Simulation summary

* α-cristobalite SiO2(101) surface with 4.9 single silanol groups per nm², N atom (in C6H18HfN3; bonded to 2 C and Hf; one of 2 alike) of the adsorbed product of the step O-Hf(NEtMe)3* + NH3 → O-Hf(NH2)(NEtMe)2* + HNEtMe (earlier: Hf(NEtMe)4 binds at O-H and loses NEtMe as HNEtMe), surface concentration Γ = 0.61 nm⁻²: PBEsol ΔSCF on r2SCAN+rVV10 geometries (remark: not checked against measurements; the product may have lower forms) XPS chemical shift of N 1s referenced to N bonded to 2 C and one Hf in TEMAHf vapor 0.10 eV